Q: What does r²SCAN give for Y$_2$PBi in No. 129?
A: The volume is 30.7 Å^3/atom.

Task: estimate the HSE06 result for Co$_4$Ru$_2$ScZrC$_2$ in No. 139.
Answer: total magnetic moment per atom 0.31 μB per atom